Calculations on technetium at the gallium position in α-gallium(III) nitride (defect charge of 0) with r²SCAN (remark: such values missed their lab check, which had only other elements) yield an initial-state contribution to the Ga 2p XPS binding-energy shift from the pristine crystal, averaged over 3 atoms 3.1 Å from the defect centre of 0.00 eV, an initial-state contribution to the Ga 2p XPS binding-energy shift from the pristine crystal, averaged over 6 atoms 3.2 Å from the defect centre of 0.01 eV, an initial-state contribution to the Ga 2p XPS binding-energy shift from the pristine crystal, averaged over 3 atoms 3.3 Å from the defect centre of -0.08 eV and an initial-state Ga 2p BE shift vs. pristine bulk (one atom, 5.0 Å from defect center) of 0.09 eV.
With r²SCAN, we obtain for a Re-on-Ga substitution (Re$_{Ga}$) in zinc-blende gallium arsenide (q = 0) (remark: such values missed their lab check, which had only other elements; one k-point can split like atoms by about 0.3 eV) an initial-state contribution to the Ga 2p XPS binding-energy shift from the pristine crystal, averaged over 11 atoms 4.0 Å from the defect centre of -0.05 eV.
Calculations on Hf on Ga's site next to interstitial O in β-Ga2O3 in C2/m (charge +1, on the Ga site with 6 O at 1.94 to 2.07 Å and the O site with 3 Ga at 1.84 to 1.94 Å) with r²SCAN (remark: such values missed their lab check, which had only other elements) yield an initial-state Ga 2p BE shift vs. pristine bulk (one atom, 2.6 Å from defect center) of 0.74 eV, an initial-state Ga 2p BE shift vs. pristine bulk (one atom, 2.8 Å from defect center) of 0.37 eV, an initial-state Ga 2p BE shift vs. pristine bulk (one atom, 3.0 Å from defect center) of 0.53 eV and an initial-state Ga 2p BE shift vs. pristine bulk (one atom, 3.9 Å from defect center) of 0.30 eV.